Simulation summary

Crystal & Space group & Case & experiment & Functional & Result \\
\hline
scandium thorium nitride Sc14ThN15 & I4/m & - & - & r²SCAN & volumetric mass density 5.00 g cm⁻³; formation energy with respect to competing phases 40 meV/atom; E_coh 6.58 eV/atom; DOS at the Fermi level 0.08 per eV per atom \\
copper(III) fluoride & Fd-3m & - & - & r2SCAN+U & volumetric mass density 3.26 g cm⁻³; formation energy with respect to competing phases 24 meV/atom \\
BaLaSbO & P4/nmm & - & - & r2SCAN+rVV10 & volumetric mass density 5.99 g cm⁻³; formation energy with respect to competing phases 69 meV/atom; E_coh 5.33 eV/atom \\
BaLa11 & P-3m1 & - & - & r2SCAN+rVV10 & volumetric mass density 5.97 g cm⁻³; formation energy with respect to competing phases 10 meV/atom; E_coh 4.06 eV/atom; DOS at the Fermi level 0.96 per eV per atom \\
ScCuGaGe24Si32P5 & P1 & no spin & - & r²SCAN & volumetric mass density 3.66 g cm⁻³; E_coh 4.22 eV/atom \\
bismuth scandium sulfide Bi3ScS6 & R-3 & - & - & r2SCAN+rVV10 & volumetric mass density 5.51 g cm⁻³; formation energy with respect to competing phases 61 meV/atom; E_coh 3.84 eV/atom \\
Mn6In2C3 & P42/m & - & - & r²SCAN & volumetric mass density 7.02 g cm⁻³; E_coh 4.30 eV/atom; DOS at the Fermi level 0.313 per eV per atom \\
tantalum monosulfide & I41md & - & TaS (phase not stated): density 9.2 g/cm³ & r2SCAN+rVV10 & volumetric mass density 11.63 g cm⁻³; formation energy with respect to competing phases 199 meV/atom; E_coh 6.57 eV/atom; DOS at the Fermi level 0.45 per eV per atom \\